- Ga4Mg7 (P-6m2), V(Ga) (q = 0) center (10-fold site), 33 atoms per supercell: DFT-r2SCAN mean outward displacement of first-shell atoms from the defect site -0.090 angstrom, max. displacement of host atoms 0.489 angstrom
- V2W, slab cut parallel to the (10-10) plane, parent-cubic {211} orientation, thickness of about 11 Å, with replacement of the outermost vanadium by chromium: DFT-r2SCAN E_vac − E_F 4.33 eV
- Ir2Rh, slab cut parallel to the (001) plane, approx. thickness 11 Å, Au instead of the outermost Rh: v2-sregTM E_vac − E_F 5.51 eV
- S2Se2SnV (P2/m): rev-vdW-DF2 magnetic moment 0.13 μB/atom
- CdO (Fm-3m): SG4 electronic density of states near the Fermi level (within about 0.4 eV) 0.287 states/eV per atom
- BiCa8Sb5 (I-4), In(Sb) center (site 1 of 2), sublattice concentration 1/10: DFT-r2SCAN energy of substitution 1.00 eV
- GeSe, Al substituting for Ge in a sheet, 3.7% Al: DFT-r2SCAN calculated largest E_g near the Fermi energy 1.489 eV, calculated gap between the highest occupied and lowest unoccupied levels 1.489 eV
- IrCo2NiGa4 (R-3m), (10-10) surface, 4.7 Å film: DFT-HSE06 magnetic moment 0.45 μB/atom